transition-state theory on r²SCAN+rVV10 (no better than guessing on published processes) gives the initial uptake of Mo(CO)6 with no inhibitor on bare TiC(100) versus amorphous SiO2 with 4.1 OH per nm² (at 10 Pa precursor) (remark: this method missed its lab check on sticking probabilities; first steps on ideal surfaces, not a film's selectivity; one patch of a glass that a learned potential made; the slab has a lower form; this approach missed its lab check on selectivity; uptake on TiC(100) may be too low) a lg of the uptake rate on TiC(100) relative to that on SiO2, at 150 °C of 8.9.